First-principles data

monoclinic Sr3Pb5TeBr14 [Pm] by HSE06+D3 => cell volume per atom 30.5 Å^3/atom